Calculated properties

Ba₄Sn₃O₁₀ in No. 139 by SOGGA -> CBM effective mass 0.31 m₀
K₂PbSnCl₆ in No. 146 by HLE17 -> CBM effective mass 0.93 m₀